Crystal & Case & Theory & Remark & Shortest Cl-Mo distance [Å] & Bader charge of the Cl solute [e] & Expansion normal to the boundary, relative to the clean one [Å] \\
\hline
bcc Mo Σ3 (111)[1-10] symmetric tilt GB with Cl at the boundary & replacing Mo, 2.91 solute atoms per nm² & DFT (r2SCAN) & the solute changed the boundary's structure & 2.35 & -0.94 & -0.17 \\